Task: estimate the ωB97M-V//r²SCAN+rVV10 result for HfI4 adsorbed on a full inhibitor layer of bis(dimethylamino)dimethylsilane (bound by SiMe2(NMe2)2 + H* → SiC4H12N* + C2H7N; 1.7 per nm²) on a-HfO2 slab with 6.7 surface OH per nm² (supercell area of 1.19 nm²) (remark: not checked against measurements; one patch of a glass that a learned potential made).
Answer: molecular ΔE_ads (negative for binding) -0.74 eV

Q: What does rev-vdW-DF2//r²SCAN+rVV10 give for Mo(CO)6 adsorbed on a full inhibitor layer of butanoic acid (bound by nPrCOOH → C4H7O* + O* + ½ H2; 3.9 per nm²), less one molecule per cell, on bare Mo(110) (1.54 nm² cell) (remark: not checked against measurements; it binds more strongly between the inhibitors)?
A: The molecular ΔE_ads (negative for binding) is -0.55 eV.

Task: estimate the rev-vdW-DF2//r²SCAN+rVV10 result for tetrakis(dimethylamido)hafnium adsorbed on a full inhibitor layer of p-toluidine (bound by toluidine → C7H8N* + ½ H2; 2.0 per nm²), less one molecule per cell, on clean (110) surface of tungsten (supercell area of 1.48 nm²) (remark: not checked against measurements).
Answer: molecular ΔE_ads (negative for binding) -0.74 eV

Q: What does rev-vdW-DF2//r²SCAN+rVV10 give for bis(ethylbenzene)molybdenum adsorbed on m-ZrO2(-111) hydroxylated with 4.5 bridging OH nm⁻² (supercell area of 1.33 nm²) (remark: not checked against measurements)?
A: The molecular ΔE_ads (negative for binding) is -0.91 eV.

Task: estimate the r²SCAN+rVV10 result for HfCl4 adsorbed on a full inhibitor layer of benzotriazole (bound by benzotriazole + OH* → C6H4N3* + H2O; 2.1 per nm²), less one molecule per cell, on a-SiO2 slab with 4.1 surface OH per nm² (supercell area of 1.45 nm²) (remark: not checked against measurements; one patch of a glass that a learned potential made; the reference layer relaxed to a lower form; the slab has a lower form).
Answer: molecular ΔE_ads (negative for binding) -1.45 eV

Q: What does r²SCAN+rVV10 give for MoO2Cl2 adsorbed on a full inhibitor layer of benzoic acid (bound by PhCOOH + NH2* → C7H5O2* + NH3; 4.3 per nm²), less one molecule per cell, on amorphous Si3N4 with 4.3×10¹⁴ cm⁻² NH2 and 4.3×10¹⁴ cm⁻² NH (supercell area of 1.16 nm²) (remark: not checked against measurements; one patch of a glass that a learned potential made; the slab has a lower form)?
A: The molecular ΔE_ads (negative for binding) is -0.62 eV.

Task: estimate the r²SCAN+rVV10 result for butanoic acid adsorbed on a-Al2O3 slab with 7.2 surface OH per nm² (supercell area of 1.11 nm²) (remark: not checked against measurements; one patch of a glass that a learned potential made; the slab has a lower form).
Answer: molecular ΔE_ads (negative for binding) -1.56 eV

Task: estimate the optB88-vdW//r²SCAN+rVV10 result for bis(ethylcyclopentadienyl)ruthenium adsorbed on a full inhibitor layer of butylphosphonic acid (bound by BuPO3H2 + H* → PC4H10O3* + H2; 5.1 per nm²), less one molecule per cell, on Si(100)-(2×1):H with one H per dimer atom (supercell area of 1.18 nm²) (remark: not checked against measurements).
Answer: molecular ΔE_ads (negative for binding) -1.02 eV